Compound  Space group  Case  Functional  Calculated lowest direct bandgap [eV]
InGaSe2  Pmn2_1  lattice parameters set to InGaS2 values  DFT-HSE06  2.010